Compound & Case & Method & Remark & Oxygen-17 quadrupolar coupling C_Q [MHz] & Quadrupolar asymmetry parameter η$_{Q}$ \\
\hline
low-density a-InGaZnO$_{4}$ model with ρ = 4.75 g·cm⁻³ & O atom (bonded to 2 In and 1 Ga; 3.62 Å from the defect) at interstitial H (charge +1; as a hydroxyl; nearest metals Zn at 2.6 Å, In at 2.6 Å, In at 2.7 Å, Ga at 3.3 Å and Ga at 3.6 Å) & DFT-r2SCAN & such values missed their lab check; a learned potential made the glass; includes a lasting rearrangement of the glass & 5.12 & 0.35 \\